Calculated properties

Compound & Case & Method & Remark & Result \\
\hline
H$_3$PO$_4$-assisted Si(NHSiH$_3$)(NH$_2$)$_2$-NHSiH$_3$ + H2O reaction (aqueous Si–N cleavage, silicon nitride cluster model) & 3 further explicit waters, etchant at 1 mol/L, associative path & LC-ωPBE-D3(BJ)/SMD//B3LYP-D4 & this method missed its lab check; in ωB97M-V/SMD it lies below a neighboring minimum, so is no barrier from that side & Gibbs free energy of TS3 (2 H transfers) relative to the separated reactants at 25 °C -6.4 kJ/mol; ΔG(isolated reactants → H-transfer TS4) at 25 °C -37.3 kJ/mol; G$_{rel}$ (TS5, H transfer, 25 °C, zero at separated reactants) -30.4 kJ/mol \\
the aqueous cleavage of the Si-O bond of SiF3-OSi(OSiH3)3 (a cluster model of SiO2) by HF with H3O⁺ & 3 further explicit waters, etchant at 1 mol/L, its parts already together, associative path & PBE0-D3(BJ)/SMD//B3LYP-D4 & this method missed its lab check; in ωB97M-V/SMD it lies below a neighboring minimum, so is no barrier from that side & ΔG(TS3, H transfer) vs. separated reactants at 25 °C 34.9 kJ/mol \\
the aqueous cleavage of the Si-N bond of Si(OH)3-NH2 (a cluster model of silicon nitride) by OH⁻ & 1 further explicit water, etchant at 1 mol/L, associative path & r2SCAN-D4/SMD//B3LYP-D4 & this method missed its lab check; in ωB97M-V/SMD it lies below a neighboring minimum, so is no barrier from that side; with so few waters the separated reactants lie too high, so the etchant seems too reactive & ΔG(TS3, H transfer) vs. separated reactants at 25 °C -19.7 kJ/mol; Gibbs free energy of the fourth transition state (Si-N bond cleavage) relative to the separated reactants at 25 °C -12.8 kJ/mol \\
Si–O bond cleavage in Si(OH)F$_2$-OSiH$_3$ (SiO$_2$ cluster model) by two HF molecules in aqueous solution & 3 further explicit waters, etchant at 1 mol/L, its parts already together, associative path & r2SCAN-D4/SMD//B3LYP-D4 & this method missed its lab check; in ωB97M-V/SMD it lies below a neighboring minimum, so is no barrier from that side & Gibbs free energy of TS3 (4 H transfers) relative to the separated reactants at 25 °C 18.7 kJ/mol; G$_{rel}$ (TS5, H transfer, 25 °C, zero at separated reactants) -6.7 kJ/mol \\
the aqueous oxidation of the In-Sb bond of InCl2(H2O)-SbH2 (a cluster model of InSb) by H2O2 & 3 further explicit waters, etchant at 1 mol/L, multistep oxidation & ωB97M-V/C-PCM//B3LYP-D4 & this method missed its lab check; in ωB97M-V/SMD it lies below a neighboring minimum, so is no barrier from that side; the vibrations don't confirm a saddle; includes the metal's uptake of water; the metal may hold too few waters & ΔG(separated reactants → In-Sb cleavage TS3) at 25 °C -234.9 kJ/mol \\
OH⁻-induced Si-Si cleavage of Si(OSiH$_3$)$_3$-SiH$_3$ in water (a cluster model of the Si side of the Si/native oxide interface) & 3 further explicit waters, etchant at 1 mol/L, associative path & ωB97M-V/SMD//B3LYP-D4 & this method missed its lab check; in ωB97M-V/SMD it lies below a neighboring minimum, so is no barrier from that side & ΔG(TS3, H transfer) vs. separated reactants at 25 °C -17.4 kJ/mol \\
HF attack on a SiF$_3$-OSiF$_3$ cluster representing SiO$_2$ with Si–O bond rupture in aqueous medium & 3 further explicit waters, etchant at 1 mol/L, associative path & ωB97M-V/C-PCM//B3LYP-D4 & this method missed its lab check; no saddle was found, so a constrained structure stands in for it & Gibbs energy of the third activated complex (breaking of the Si-O bond and transfer of H) minus that of the separated reactants at 25 °C 15.2 kJ/mol \\
aqueous-phase reaction of F⁻ with Si(SiH$_3$)$_2$(OH)-SiH$_3$ (Si cluster model) that breaks the Si-Si bond & 2 further explicit waters, etchant at 1 mol/L, associative path & ωB97M-V/SMD//B3LYP-D4 & this method missed its lab check; in ωB97M-V/SMD it lies below a neighboring minimum, so is no barrier from that side & ΔG(TS3, H transfer) vs. separated reactants at 25 °C 37.9 kJ/mol \\
the aqueous cleavage of the Si-O bond of Si(OSiH3)2(OH)-OSiH3 (a cluster model of SiO2) by HF with HCl & 3 further explicit waters, etchant at 1 mol/L, its parts already together, associative path & LC-ωPBE-D3(BJ)/SMD//B3LYP-D4 & this method missed its lab check; in ωB97M-V/SMD it lies below a neighboring minimum, so is no barrier from that side; a structure keeps a stray imaginary mode & ΔG(TS3, H transfer) vs. separated reactants at 25 °C 43.9 kJ/mol \\
aqueous Si-N bond scission in Si(NH$_2$)(OH)$_2$-NHSiH$_3$ (a cluster representing silicon nitride) by HF in the presence of H$_3$O⁺ & 3 further explicit waters, etchant at 1 mol/L, its parts already together, associative path & ωB97M-V/C-PCM//B3LYP-D4 & this method missed its lab check; no saddle was found, so a constrained structure stands in for it & ΔG(separated reactants → Si-N cleavage TS3) at 25 °C -65.3 kJ/mol \\
the aqueous cleavage of the Si-O bond of Si(OSiH3)(OH)2-OSiH3 (a cluster model of SiO2) by H3PO4 with H3O⁺ & 3 further explicit waters, etchant at 1 mol/L, its parts already together, associative path & r2SCAN-D4/SMD//B3LYP-D4 & this method missed its lab check; in ωB97M-V/SMD it lies below a neighboring minimum, so is no barrier from that side & ΔG(separated reactants → Si-O cleavage TS3) at 25 °C 64.0 kJ/mol \\
aqueous Si–N bond cleavage by F⁻ at a SiF-NH corner site of the Si$_4$(NH)$_6$ cage model of silicon nitride (other corners H-terminated) & 3 further explicit waters, etchant at 1 mol/L, associative path & ωB97M-V/SMD//B3LYP-D4 & this method missed its lab check; in ωB97M-V/SMD it lies below a neighboring minimum, so is no barrier from that side & ΔG(separated reactants → Si-N cleavage TS3) at 25 °C 38.8 kJ/mol \\
SiH$_2$(SiH$_3$)-SiH$_3$ + HO$_2$⁻ (aqueous Si–Si cleavage, O–O bond retained, Si cluster model) & 3 further explicit waters, etchant at 1 mol/L, associative path & r2SCAN-D4/SMD//B3LYP-D4 & this method missed its lab check; in ωB97M-V/SMD it lies below a neighboring minimum, so is no barrier from that side & ΔG(TS3, H transfer) vs. separated reactants at 25 °C 49.0 kJ/mol \\
wet-chemical oxidation of the Ge-Si bond in SiGe (GeH$_2$(SiH$_3$)-SiH$_3$ cluster) by F⁻-containing aqueous H$_2$O$_2$ & 3 further explicit waters, etchant at 1 mol/L, its parts already together, multistep oxidation & PBE0-D3(BJ)/SMD//B3LYP-D4 & this method missed its lab check; no saddle was found, so a constrained structure stands in for it & Gibbs free energy of TS3 (Si-O bond formation) relative to the separated reactants at 25 °C 66.5 kJ/mol \\
Si-O bond-breaking step in wet etching of Sn silicate by aqueous H$_3$PO$_4$ (cluster model Si(OH)$_3$-OSn(OH)$_3$) & 3 further explicit waters, etchant at 1 mol/L, associative path & ωB97M-V/SMD//B3LYP-D4 & this method missed its lab check; in ωB97M-V/SMD it lies below a neighboring minimum, so is no barrier from that side; includes the metal's uptake of water; the metal may hold too few waters; forms with a further bridge, which can be much lower, were left out & ΔG(TS3, H transfer) vs. separated reactants at 25 °C 5.6 kJ/mol; ΔG(isolated reactants → H-transfer TS4) at 25 °C 7.5 kJ/mol; Gibbs energy change from the separated reactants to the fifth transition state (Si–O bond rupture) at 25 °C 2.2 kJ/mol \\
the aqueous cleavage of the Zr-N bond of Zr(OH)3-NHZr(OH)3 (a cluster model of the oxidised surface of a nitride of Zr) by HF2⁻ & 3 further explicit waters, etchant at 1 mol/L, a path on which the metal first binds the new group & ωB97M-V/SMD//B3LYP-D4 & this method missed its lab check; no saddle was found, so a constrained structure stands in for it; includes the metal's uptake of water; the metal may hold too few waters; forms with a further bridge, which can be much lower, were left out & ΔG(separated reactants → Zr-N cleavage TS3) at 25 °C -149.7 kJ/mol \\